An O atom (bonded to 1 In and 2 Ga; 3.13 Å from the defect) at an O vacancy (charge 0; the missing O was bonded to 3 In; nearest metals In at 1.8 Å, In at 2.3 Å, In at 2.3 Å, Ga at 3.6 Å and Zn at 3.6 Å) in low-density a-InGaZnO₄ (ρ = 5.53 g/cm³) was studied in r²SCAN (remark: not checked against measurements; a learned potential made the glass; with the core hole its sign may differ), where its initial-state O 1s binding-energy shift (relative to its element's mean in the defect-free film) equals 0.27 eV and its initial-state O 1s binding-energy shift (relative to the same atom without the defect) equals 0.10 eV. An O atom (bonded to 2 In and 1 Ga; 3.16 Å from the defect) at interstitial H (charge -1; as H on metal; nearest metals In at 1.8 Å, Ga at 2.7 Å, In at 2.8 Å, Ga at 2.9 Å and Ga at 3.1 Å) in amorphous In-Ga oxide (In:Ga = 1:1) was studied in r²SCAN (remark: not checked against measurements; a learned potential made the glass; usually not the lowest form at this charge; without the cell's charged background, about 0.2 eV higher per unit of positive charge; with the core hole its sign may differ), where its initial-state O 1s binding-energy shift (relative to its element's mean in the defect-free film) equals 0.07 eV and its initial-state O 1s binding-energy shift (relative to the same atom without the defect) equals 0.06 eV. Within r²SCAN, an O atom (bonded to 2 In and 1 Ga; 2.90 Å from the defect) at interstitial H (charge -1; as H on metal; nearest metals In at 1.7 Å, Ga at 2.5 Å, Ga at 2.6 Å, Ga at 3.3 Å and Ga at 3.3 Å) in In-Ga-Zn oxide (amorphous, 2:2:1 metal atomic ratio) (remark: not checked against measurements; a learned potential made the glass; the structure isn't a minimum in HSE06; usually not the lowest form at this charge; without the cell's charged background, about 0.2 eV higher per unit of positive charge; with the core hole its sign may differ) is found to have an initial-state O 1s binding-energy shift (relative to its element's mean in the defect-free film) of -0.26 eV and an initial-state O 1s binding-energy shift (relative to the same atom without the defect) of -0.26 eV. Within r²SCAN, an O atom (bonded to 2 In and 1 Ga; 3.31 Å from the defect) at interstitial H (charge -1; as H on metal; nearest metals In at 1.9 Å, In at 2.1 Å, In at 2.9 Å, In at 3.0 Å and Zn at 3.4 Å) in amorphous In-Ga-Zn oxide (In:Ga:Zn = 4:1:1) (remark: not checked against measurements; a learned potential made the glass; usually not the lowest form at this charge; without the cell's charged background, about 0.2 eV higher per unit of positive charge; with the core hole its sign may differ) is found to have an initial-state O 1s binding-energy shift (relative to its element's mean in the defect-free film) of -0.20 eV and an initial-state O 1s binding-energy shift (relative to the same atom without the defect) of -0.01 eV. Within r²SCAN, an O atom (bonded to 3 Ga; 3.31 Å from the defect) at an O vacancy (charge +2; the missing O was bonded to 2 Ga and 2 Zn; nearest metals Ga at 2.2 Å, Ga at 2.4 Å, Zn at 2.5 Å, Zn at 2.7 Å and Ga at 3.0 Å) in non-crystalline Ga-Zn oxide of metal composition Ga:Zn = 5:1 (remark: not checked against measurements; a learned potential made the glass; includes a lasting rearrangement of the glass; without the cell's charged background, about 0.2 eV higher per unit of positive charge; with the core hole its sign may differ) is found to have an initial-state O 1s binding-energy shift (relative to its element's mean in the defect-free film) of 0.98 eV and an initial-state O 1s binding-energy shift (relative to the same atom without the defect) of 0.17 eV. Within r²SCAN, an O atom (bonded to 1 In, 1 Ga and 2 Zn; 3.50 Å from the defect) at interstitial H (charge +1; as a hydroxyl; nearest metals Ga at 2.7 Å, In at 2.8 Å, In at 2.8 Å, In at 2.8 Å and Zn at 2.9 Å) in In-Ga-Zn oxide (amorphous, 3:1:2 metal atomic ratio) (remark: not checked against measurements; a learned potential made the glass; includes a lasting rearrangement of the glass; without the cell's charged background, about 0.2 eV higher per unit of positive charge; with the core hole its sign may differ) is found to have an initial-state O 1s binding-energy shift (relative to its element's mean in the defect-free film) of 0.63 eV and an initial-state O 1s binding-energy shift (relative to the same atom without the defect) of -0.13 eV. Within r²SCAN, an O atom (bonded to 4 In; 2.70 Å from the defect) at interstitial H (charge -1; as H on metal; nearest metals In at 1.9 Å, In at 1.9 Å, In at 2.8 Å, In at 3.0 Å and In at 3.3 Å) in amorphous In-Ga oxide (In:Ga = 2:1) (remark: not checked against measurements; a learned potential made the glass; usually not the lowest form at this charge; includes a lasting rearrangement of the glass; without the cell's charged background, about 0.2 eV higher per unit of positive charge; with the core hole its sign may differ) is found to have an initial-state O 1s binding-energy shift (relative to its element's mean in the defect-free film) of -0.03 eV and an initial-state O 1s binding-energy shift (relative to the same atom without the defect) of 0.30 eV. An O atom (bonded to 2 In and 3 Zn; to 2 In and 2 Zn without the defect; 3.19 Å from the defect) at an O vacancy (charge 0; the missing O was bonded to 2 In and 2 Zn; nearest metals Zn at 1.7 Å, In at 2.2 Å, In at 2.6 Å, Zn at 3.0 Å and Ga at 3.1 Å) in In-Ga-Zn oxide (amorphous, 1:1:2 metal atomic ratio) was studied in r²SCAN (remark: not checked against measurements; a learned potential made the glass; with the core hole its sign may differ), where its initial-state O 1s binding-energy shift (relative to its element's mean in the defect-free film) equals 0.19 eV and its initial-state O 1s binding-energy shift (relative to the same atom without the defect) equals -0.06 eV.